Simulation summary

Ag2 In1 Sr2, film with its surfaces parallel to the (101) planes, thickness ≈ 9 Å, indices referred to the ordered cell / DFT (PBEsol) / density of electronic states g(E) within roughly 0.2 eV on either side of the Fermi level: 0.647 states/eV per atom
TiV5Mn4 in P4/mmm, (110) surface, 8.1 Å film / r2SCAN meta-GGA / density of electronic states g(E) within roughly 0.2 eV on either side of the Fermi level: 0.854 states/eV per atom
hexagonal P1 Pd1 Sr1 in P-6m2 / DFT-LDA / density of electronic states g(E) within roughly 0.2 eV on either side of the Fermi level: 0.485 states/eV per atom / mean magnitude of the group velocity on the Fermi surface: 5.648 10⁵ m/s
tetragonal Al3 Mn2 Ni1 in P4/mmm / MGGAC / density of electronic states g(E) within roughly 0.2 eV on either side of the Fermi level: 0.499 states/eV per atom / spin polarization ratio near the Fermi energy: -3.21 % / maximum site-projected spin moment: 3.191 μB
ZrTa2NbN4 in P-6m2, (11-20) surface, 6.0 Å film / DFT (PBEsol) / density of electronic states g(E) within roughly 0.2 eV on either side of the Fermi level: 0.584 states/eV per atom
tetragonal Al4 Sc1 Y3(110) in P4/mmm, 4.9 Å thin film / r²SCAN+D3(BJ)-ATM / density of electronic states g(E) within roughly 0.2 eV on either side of the Fermi level: 0.660 states/eV per atom
Ru2O5 in C2/m, (100) surface, 7.7 Å film / HSE06 hybrid DFT / density of electronic states g(E) within roughly 0.2 eV on either side of the Fermi level: 0.356 states/eV per atom
Mn2AlSi in I4/mmm, (100) surface, 5.6 Å film / DFT (PBEsol) / density of electronic states g(E) within roughly 0.2 eV on either side of the Fermi level: 0.724 states/eV per atom / spin polarization ratio near the Fermi energy: 5.46 % / maximum site-projected spin moment: 2.836 μB
tetragonal Al2 Ti3 Zn1(101) in P4/mmm, 10.8 Å thin film / r2SCAN meta-GGA / density of electronic states g(E) within roughly 0.2 eV on either side of the Fermi level: 0.941 states/eV per atom
CrB-type YSi in Cmcm, (001) surface, 5.7 Å film / r2SCAN meta-GGA / density of electronic states g(E) within roughly 0.2 eV on either side of the Fermi level: 1.112 states/eV per atom
trigonal Au1 Pt2 Sr6(11-20) in P-31m, 7.4 Å thin film / DFT (PBEsol) / density of electronic states g(E) within roughly 0.2 eV on either side of the Fermi level: 0.636 states/eV per atom
trigonal Bi2 Ni1 Pt1(11-20) in P-3m1, 10.7 Å thin film / r2SCAN meta-GGA / density of electronic states g(E) within roughly 0.2 eV on either side of the Fermi level: 0.545 states/eV per atom
tetragonal Au4 La1(001) in I4/mmm, 9.7 Å thin film / HISS / density of electronic states g(E) within roughly 0.2 eV on either side of the Fermi level: 0.288 states/eV per atom
Sc2InN, (10-10) film, about 14 Å thick (on the ordered crystal's own axes), with Ga for the outermost In / HISS / density of electronic states g(E) within roughly 0.2 eV on either side of the Fermi level: 0.475 states/eV per atom
tetragonal Ge2 Ti3(100) in P4/mbm, 13.5 Å thin film / DFT (PBEsol) / density of electronic states g(E) within roughly 0.2 eV on either side of the Fermi level: 1.067 states/eV per atom
rhombohedral Au2 Ba1 Mg1 in R-3m / DFT (PBEsol) / density of electronic states g(E) within roughly 0.2 eV on either side of the Fermi level: 0.483 states/eV per atom / mean magnitude of the group velocity on the Fermi surface: 6.249 10⁵ m/s / Hill-averaged shear modulus G_H: 22.26 GPa / E_Hill: 57.88 GPa / elastic modulus C11: 92.31 GPa / elastic modulus C12: 41.68 GPa
B1 Co2 Fe1, film with its surfaces parallel to the (010) planes, approx. thickness 10 Å, Mn instead of the outermost Co / HSE06 hybrid DFT / density of electronic states g(E) within roughly 0.2 eV on either side of the Fermi level: 0.256 states/eV per atom / spin polarization ratio near the Fermi energy: -14.74 % / maximum site-projected spin moment: 3.849 μB
tetragonal Ba1 Ca1 Pt1 in P4/nmm / r2SCAN meta-GGA (remark: doubtful) / density of electronic states g(E) within roughly 0.2 eV on either side of the Fermi level: 0.480 states/eV per atom
tetragonal Cu1 Pd4 in I4/mmm / r2SCAN meta-GGA / density of electronic states g(E) within roughly 0.2 eV on either side of the Fermi level: 1.560 states/eV per atom
tetragonal Ag8 Pt1(001) in I4/mmm, 6.0 Å thin film / SOGGA (remark: doubtful) / density of electronic states g(E) within roughly 0.2 eV on either side of the Fermi level: 0.352 states/eV per atom
Ag2 Ta3, film with its surfaces parallel to the (110) planes, approx. thickness 7 Å, Au instead of the outermost Ag / DFT (PBEsol) (remark: doubtful) / density of electronic states g(E) within roughly 0.2 eV on either side of the Fermi level: 0.762 states/eV per atom
monoclinic Pt1 Se1 Te1(010) in P2_1/m, 9.8 Å thin film / DFT (PBEsol) (remark: doubtful) / density of electronic states g(E) within roughly 0.2 eV on either side of the Fermi level: 0.403 states/eV per atom
rhombohedral Ag2 Au1 Pt1 in R-3m / r²SCAN+rVV10 / density of electronic states g(E) within roughly 0.2 eV on either side of the Fermi level: 0.329 states/eV per atom / mean magnitude of the group velocity on the Fermi surface: 10.06 10⁵ m/s
V5MnRu4 in P4/mmm, (101) surface, 11.5 Å film / r2SCAN meta-GGA / density of electronic states g(E) within roughly 0.2 eV on either side of the Fermi level: 0.777 states/eV per atom